| compound | symmetry | functional | result |
|---|---|---|---|
| Pb3Si | Pmma | LDA | formation energy 0.3 eV/atom |
| Pb3ZnSe2Te2 | R-3m | HSE06 | computed band gap 0.4 eV |